r2SCAN predicts that RhSb₂ in Pnnm has a single-crystal elastic constant C11 of 197 GPa, a single-crystal elastic constant C12 of 73.1 GPa, a single-crystal elastic constant C13 of 103 GPa, a single-crystal elastic constant C22 of 256 GPa, a single-crystal elastic constant C23 of 54.5 GPa and a single-crystal elastic constant C33 of 133 GPa.
r²SCAN+U predicts that NpY₂Rb₂O₆ in C2/m has a calculated energy band gap of 2.39 eV.
r²SCAN+rVV10 predicts that SbKrF₇ in P2₁/c has a mean Bader effective charge Q_B of Sb of 3.39 e, a mean Bader effective charge Q_B of Kr of 1.06 e and a mean Bader effective charge Q_B of F of -0.64 e.
r2SCAN predicts that K₂InCl₅·H₂O in Pnma has a potassium 3p occupation number per atom of 6.0, an occupied K 3p band centre relative to the VBM of -11.35 eV, an indium 5s occupation number per atom of 0.8, an occupied In 5s band centre relative to the VBM of -5.82 eV, an indium 5p occupation number per atom of 0.8 and an occupied In 5p band centre relative to the VBM of -2.36 eV.
r2SCAN gives InCuY₄ in P2₁/m a formation energy of -0.28 eV atom⁻¹.
r²SCAN+U predicts that GaFeBi₂O₆ in P1 has a VB1–VB2 splitting in the spin channel of the VBM of 0.06 eV.
r²SCAN+rVV10 gives Sn₂As₂Te₅ in P3̄m1 a bulk modulus of 40 GPa.
HSE06 predicts that Na3Ce3InS8 in R-3m has a calculated min. direct gap of 1.25 eV.
r²SCAN+rVV10 predicts that C4H5AgN4O3 in P21 has an atomic volume of 9.9 A^3/atom.
r2SCAN predicts that Y2Al3Sn4 in Cmce (remark: metallic, and in good metals electrons carry most of the heat) has a Pugh's ratio B/G of 2.31, a longitudinal sound velocity v_L of 4.25 km s⁻¹, a transverse sound velocity of 2.23 km s⁻¹, a mean sound velocity v_m of 2.49 km s⁻¹, a Debye temperature (Θ_D) of 259 K and a κ_min of 0.59 W/m-K.
r²SCAN+U predicts that NiCuNa₂F₆ in P2₁/c has a closest Cu–F contact distance of 1.92 Å, a closest Ni–F contact distance of 1.96 Å and a closest Na–F contact distance of 2.23 Å.
r2SCAN predicts that NbTi₂K₃O₈ in P3̄m1 has an atomic volume of 15.5 A^3/atom.
r2SCAN predicts that In₂HgCu₂S₅ in Cm has a mean Bader effective charge Q_B of Cu of 0.54 e, a mean Bader effective charge Q_B of Hg of 0.55 e, a mean Bader effective charge Q_B of In of 1.30 e and a mean Bader effective charge Q_B of S of -0.85 e.
r2SCAN gives LaPtZn2Ge in Imm2 a density of states at the Fermi level of 0.46 per eV per atom.
r2SCAN predicts that VMo2Rh3 in Cmmm has an imaginary dielectric function ε_2 (interband only) at 0.5 eV of 50, an imaginary dielectric function ε_2 (interband only) at 0.75 eV of 31, an imaginary dielectric function ε_2 (interband only) at 1 eV of 38, an imaginary dielectric function ε_2 (interband only) at 1.25 eV of 44, an imaginary dielectric function ε_2 (interband only) at 1.5 eV of 44 and an imaginary dielectric function ε_2 (interband only) at 2 eV of 44.
r²SCAN+U predicts that K3U2NpO9 in P-3m1 has a neptunium 6d occupation number per atom of 1.6, an occupied Np 6d band centre relative to the VBM of -3.84 eV, a neptunium 5f occupation number per atom of 3.6, an occupied Np 5f band centre relative to the VBM of -1.71 eV, an oxygen 2p occupation number per atom of 4.7 and an occupied O 2p band centre relative to the VBM of -2.89 eV.